DFT results

r2SCAN+rVV10 run on m-Hf0.5Zr0.5O2 (011) slab in vacuum (P21/c, 4 cation layers), Hf planes alternating with Zr planes, no capping or adsorbates (remark: not checked against measurements) finished: average cation Bader charge in cation layer 1 from the surface (averaged over both surfaces) = 2.58 e, average cation Bader charge in cation layer 2 from the surface (averaged over both surfaces) = 2.65 e
r2SCAN+rVV10 run on polar o-phase (Pca21) ZrO2 (111) film with 3 layers of metal ions and vacuum on both sides, polar axis along c, 4 O per surface replaced by 2 F each, per 46 Å² cell (remark: not checked against measurements; it may have no barrier to the lower form; only metastable) finished: average net cation charge from Bader analysis in cation layer 1, counted from the face with positive bound charge = 2.74 e, average net cation charge from Bader analysis in cation layer 2, counted from the face with positive bound charge = 2.69 e, average net cation charge from Bader analysis in cation layer 3, counted from the face with positive bound charge = 2.75 e
r2SCAN+rVV10 run on polar o-phase (Pca21) HfO2 (001) film with 2 layers of metal ions and vacuum on both sides, polar axis along c, uptake of 2 H2O per face per 26 Å² cell, face polarity as cut (remark: not checked against measurements; the film left that phase as it relaxed, and what it became depends on the search) finished: average net cation charge from Bader analysis in cation layer 1, counted from the face with positive bound charge = 2.68 e, average net cation charge from Bader analysis in cation layer 2, counted from the face with positive bound charge = 2.68 e